First-principles data

DFT-r2SCAN gives Na3Fe2S4 (space group Pnma, orthorhombic) a magnetic moment of 0.00 Bohr magnetons per atom.
DFT-r2SCAN gives CaLaY2 (space group P4mm, tetragonal) a magnetic moment of 0.00 Bohr magnetons per atom.
DFT-r2SCAN gives NpZr3N6 (space group R-3, rhombohedral) a magnetic moment of 0.00 Bohr magnetons per atom.
r2SCAN+rVV10 gives Nb3MoSeS7 (space group R3m, rhombohedral) a magnetic moment of 0.20 Bohr magnetons per atom.
DFT-r2SCAN predicts that Cr6GaAs (space group R-3, rhombohedral) has a magnetic moment of 0.00 Bohr magnetons per atom.
r2SCAN+U+rVV10 predicts that CsCuCl3 (cesium copper trichloride) (space group C2/c, monoclinic) has a magnetic moment of 0.00 Bohr magnetons per atom.
r2SCAN+U gives LiNiAcF6 (space group P312) a magnetic moment of 0.22 Bohr magnetons per atom.
DFT-r2SCAN gives Ti6CrCo5 (space group Cmmm, orthorhombic) a magnetic moment of 0.25 Bohr magnetons per atom.
r2SCAN+U predicts that Mn3V2O8 (manganese orthovanadate) (space group I-4, tetragonal) has a magnetic moment of 0.13 Bohr magnetons per atom.
DFT-r2SCAN gives HfTi5Fe4 (space group P4/mmm, tetragonal) a magnetic moment of 0.00 Bohr magnetons per atom.
DFT-r2SCAN predicts that LaRu2 (space group P6_3/mmc, hexagonal) has a magnetic moment of 0.00 Bohr magnetons per atom.
DFT-r2SCAN gives BaMg3Pt (space group Pm-3m, cubic) a magnetic moment of 0.07 Bohr magnetons per atom.
DFT-r2SCAN gives TlFe2Se2 (space group Cmcm, orthorhombic) a magnetic moment of 0.00 Bohr magnetons per atom.
DFT-r2SCAN predicts that TiFeGa5 (space group P4/mmm) has a magnetic moment of 0.00 Bohr magnetons per atom.
r2SCAN+U predicts that V4O9 (space group Pnma, orthorhombic) has a magnetic moment of 0.15 Bohr magnetons per atom.
r2SCAN+U predicts that LiCo2O4 (space group C2/c) has a magnetic moment of 0.00 Bohr magnetons per atom.
DFT-r2SCAN predicts that La8Co3Zn2 (space group P2/m, monoclinic) has a magnetic moment of 0.00 Bohr magnetons per atom.
r2SCAN+U+rVV10 gives LiTl2MoCl6 (space group R-3m, rhombohedral) a magnetic moment of 0.00 Bohr magnetons per atom.
DFT-r2SCAN predicts that W2CoPt8 (space group C2/m, monoclinic) has a magnetic moment of 0.21 Bohr magnetons per atom.
r2SCAN+rVV10 predicts that Rb3Sc3PaS8 (space group R-3m, rhombohedral) has a magnetic moment of 0.07 Bohr magnetons per atom.
r2SCAN+U predicts that Sr2InPuO6 (space group P2_1/c, monoclinic) has a magnetic moment of 0.30 Bohr magnetons per atom.
r2SCAN+U gives CaY2VO6 (space group P1) a magnetic moment of 0.10 Bohr magnetons per atom.
r2SCAN+U gives BiNiUO6 (space group P-3, trigonal) a magnetic moment of 0.00 Bohr magnetons per atom.
DFT-r2SCAN predicts that Zr3CrMn8 (space group P1) has a magnetic moment of 0.17 Bohr magnetons per atom.